an O vacancy with 2 N in place of 2 O beside it near the interface of amorphous Al2O3 on amorphous In3GaZn2O8, 0.4 Å into the amorphous In3GaZn2O8 from interface 1
functional: HISS
remark: one site in one model; shallow levels aren't counted; involves a charge at which two N have bonded as N2 or its anion; includes a wider rearrangement of the stack
stable charge state at the VBM of amorphous In₃GaZn₂O₈: 6 e

O vacancy with added N near the amorphous HfO₂/amorphous In₃GaZn₂O₈ interface, d_int = 6.4 Å (in a-In₃GaZn₂O₈, from interface #1)
functional: HISS
remark: one site in one model; shallow levels aren't counted; the defect moves or rebonds away from this site; includes a wider rearrangement of the stack; a more oxidized form may be more stable; its depth differs with its charge
stable charge state at the VBM of amorphous In₃GaZn₂O₈: 5 e